Calculated properties

Q: What does r²SCAN+rVV10 give for tetragonal GeO8TiZr2(001) (I-4, No. 82)?
A: The surface energy per unit area is 1.40 J/m2.

Q: What does r2SCAN give for orthorhombic AgCaLaS2Se(213) (Pnma, No. 62)?
A: The surface energy per unit area is 0.68 J/m2.

Task: estimate the r2SCAN result for monoclinic B5ThY(111) (P21/c, No. 14).
Answer: surface energy per unit area 1.55 J/m2

Q: What does r²SCAN+rVV10 give for orthorhombic CsCuLaTe3(100) (Cmcm, No. 63)?
A: The surface energy per unit area is 0.46 J/m2.

Q: What does r²SCAN+rVV10 give for trigonal CoLiMg6O18Ta4(10-10) (P3, No. 143) (ISPIN = 1)?
A: The surface energy per unit area is 1.57 J/m2.

Q: What does r2SCAN give for cubic CoFe2Rh(111) (Fm-3m, No. 225)?
A: The surface energy per unit area is 2.55 J/m2.

Q: What does PBEsol give for tetragonal AlReRu(001) (P4mm, No. 99)?
A: The surface energy per unit area is 2.85 J/m2.

Task: estimate the r2SCAN result for the (11-2) surface of SrLaC4 (C2/m).
Answer: surface energy per unit area 0.54 J/m2

Q: What does r²SCAN+U give for tetragonal O6Pb2Ti(213) (P42/mnm, No. 136)?
A: The surface energy per unit area is 1.16 J/m2.

Q: What does r²SCAN+rVV10 give for orthorhombic ordered BeTe0.5Se0.5(120) (Pna21, No. 33)?
A: The surface energy per unit area is 0.57 J/m2.

Q: What does r2SCAN give for monoclinic Mo2V3W6(201) (C2/m, No. 12)?
A: The surface energy per unit area is 3.62 J/m2.

Task: estimate the r2SCAN result for weberite-type La3O7Ta(101) (remark: may be polar).
Answer: surface energy per unit area 1.14 J/m2

Task: estimate the r2SCAN result for tetragonal ordered Hf0.5Zr0.5Cu(101) (P4mm, No. 99).
Answer: surface energy per unit area 2.05 J/m2

Task: estimate the r2SCAN result for orthorhombic Al2B2MoW(001) (Amm2, No. 38).
Answer: surface energy per unit area 2.05 J/m2

Task: estimate the r2SCAN result for the (103) surface of V2Mo3H (I-4m2).
Answer: surface energy per unit area 2.91 J/m2

Q: What does r²SCAN+rVV10 give for orthorhombic CoCsPrS3(131) (Cmcm, No. 63) (remark: perhaps lowered by a distortion)?
A: The surface energy per unit area is 0.58 J/m2.

Q: What does r²SCAN+rVV10 give for orthorhombic Ge3Hf2(112) (Pmmn, No. 59)?
A: The surface energy per unit area is 1.44 J/m2.

Q: What does r2SCAN give for hexagonal RuSc2Tc3(10-11) (P63/mmc, No. 194)?
A: The surface energy per unit area is 2.44 J/m2.

Task: estimate the r2SCAN result for monoclinic MgO6Sr2Te(001) (C2/m, No. 12).
Answer: surface energy per unit area 1.41 J/m2

Task: estimate the r²SCAN+rVV10 result for orthorhombic nitryl fluoride(111) (Aea2, No. 41).
Answer: surface energy per unit area 0.04 J/m2

Q: What does r2SCAN give for the (10-11) surface of In2TeO6 (P312) (remark: may be polar)?
A: The surface energy per unit area is 1.22 J/m2.

Task: estimate the r²SCAN+rVV10 result for tetragonal AgTe2Tl(001) (I-42d, No. 122).
Answer: surface energy per unit area 0.37 J/m2

Q: What does r²SCAN+rVV10 give for tetragonal LaPb4Se6Tl(100) (I41/amd, No. 141)?
A: The surface energy per unit area is 0.34 J/m2.

Task: estimate the r2SCAN result for the (121) surface of LiCaPbInSe4 (Imma).
Answer: surface energy per unit area 0.39 J/m2

Task: estimate the r²SCAN+rVV10 result for orthorhombic HfNbO4(100) (Cmmm, No. 65).
Answer: surface energy per unit area 1.09 J/m2

Q: What does r²SCAN+rVV10 give for tetragonal BiI3PbTe(211) (P-4m2, No. 115)?
A: The surface energy per unit area is 0.26 J/m2.

Task: estimate the r2SCAN result for rhombohedral Co3Ge3IrSn3Te6(10-11) (R-3, No. 148) (ISPIN = 1) (remark: may be polar).
Answer: surface energy per unit area 0.71 J/m2

Task: estimate the r²SCAN+rVV10 result for orthorhombic Pa2Te3Th(113) (Cmcm, No. 63).
Answer: surface energy per unit area 0.86 J/m2

Q: What does r2SCAN give for orthorhombic ClInS(001) (Pbca, No. 61)?
A: The surface energy per unit area is 0.04 J/m2.

Task: estimate the PBEsol result for cubic AgMg3(110) (Pm-3m, No. 221).
Answer: surface energy per unit area 0.83 J/m2

Task: estimate the r2SCAN result for the (10-11) surface of PbAs2O6 (P-31m).
Answer: surface energy per unit area 0.57 J/m2

Q: What does r²SCAN+rVV10 give for monoclinic Ca4LiNaO2Sb2(100) (P2/m, No. 10)?
A: The surface energy per unit area is 0.90 J/m2.